According to hybrid DFT (HSE06), AsKSn [P6$_3$mc] has a calculated minimum direct energy gap of 0.92 eV.
According to DFT (PBEsol), TaRu3 [Pm-3m] has a crystallographic density D$_x$ of 14.04 g/cm^3, a formation energy ΔE$_{cp}$ relative to the most competing phases of 39 meV atom⁻¹ and a DOS(E$_F$) of 1.06 per eV per atom.
According to DFT (r2SCAN), O$_{56}$Pt$_{15}$Sc$_{16}$W [R-3m] has a crystallographic density D$_x$ of 8.15 g/cm^3, a formation energy ΔE$_{cp}$ relative to the most competing phases of 36 meV atom⁻¹ and a cohesive energy of 5.79 eV atom⁻¹.
According to GW (G0W0 from r2SCAN), Ag$_2$BeS$_4$Si [I-4] (start: r²SCAN) has a calculated band gap of 3.6 eV.
According to DFT (r2SCAN), a BFe$_2$Ni(031) slab [Pnma] has a surface formation energy of 2.5 J m⁻².
According to DFT (r2SCAN), La15YSi24O72 [P1] has an average volume per atom of 14 Å^3/atom.
According to r2SCAN+rVV10, Sc2SbTe [P63/mmc] has a G of 43 GPa and a Young modulus of 106 GPa.
At the DFT (r2SCAN) level, a chalcopyrite magnesium germanium arsenide(116) slab shows a surface formation energy of 0.7 J m⁻².
At the r2SCAN+D4 level, S$_6$ScTa$_2$ [C2/m] shows a G of 26 GPa and a Young modulus of 64 GPa.
According to r2SCAN+rVV10, against HSE06's band edges, a Bi atom occupying a S lattice site (Bi$_{S}$) in ordered Mg$_{0.4}$Cd$_{0.6}$Te$_{0.2}$S$_{0.8}$ [I-4m2] has a position of the defect's donor level below E$_{CBM}$ of 1.56 eV, an acceptor transition level relative to the valence band maximum of 0.92 eV and a trap depth of the deepest defect level, relative to the nearest band edge of 0.86 eV.
According to DFT (r2SCAN), an Al$_2$Ca$_5$Sb$_6$(110) slab [Pbam] has a surface formation energy of 0.6 J m⁻².
According to r2SCAN+rVV10, Mn2GeC [P63/mmc] has a net spin moment of 0.0 μB per atom.
At the hybrid DFT (HSE06) level, BiS$_3$Sb$_3$Te$_3$ [Cm] shows a calculated minimum direct energy gap of 0.55 eV.
At the r2SCAN+rVV10 level, In3AsP2 [Cc] shows a net spin moment of 0.0 μB per atom.
According to DFT (r2SCAN), CoRu$_3$ [P-6m2] has a crystallographic density D$_x$ of 11.62 g/cm^3, a formation energy ΔE$_{cp}$ relative to the most competing phases of 108 meV atom⁻¹, a cohesive energy of 5.80 eV atom⁻¹ and a DOS(E$_F$) of 0.81 per eV per atom.
According to DFT (PBEsol), AsPt [P-3m1] has a G of 30 GPa and a Young modulus of 84 GPa.
At the DFT (r2SCAN) level, Ga$_4$Ni$_4$Y$_3$ [Immm] (remark: the magnetic order is undecided) shows a net spin moment of 0.0 μB per atom.
At the DFT (r2SCAN) level, a Mg$_3$Ni$_2$Ti(111) slab [Fd-3m] shows a H$_2$O adsorption energy (r2SCAN) of -0.95 eV, a NH$_3$ adsorption energy (r2SCAN) of -1.19 eV and an E$_{ads}$(H$_2$O) − E$_{ads}$(NH$_3$) (r2SCAN) of 0.233 eV.
According to r2SCAN+rVV10, K2Th2Se5 [Cmce] has an E$_{form}$ of -1.9 eV atom⁻¹.
According to r2SCAN+rVV10, Cu$_2$LaSb$_2$ [Cmcm] has an average volume per atom of 22 Å^3/atom.
According to r2SCAN+rVV10, Br$_2$K$_2$Na$_2$O [I4/mmm] has a bulk modulus K of 25 GPa.
According to DFT (r2SCAN), Ba$_4$O$_7$Y$_2$ [P2$_1$/c] has an average volume per atom of 19 Å^3/atom.
According to DFT (r2SCAN), a C40 tantalum disilicide(10-11) slab (slab: large) has a r²SCAN ΔE$_{ads}$(F) of -1.115 eV.
According to DFT (r2SCAN), GaNbO$_4$ (gallium niobate) [C2/m] has an E$_{form}$ of -2.6 eV atom⁻¹.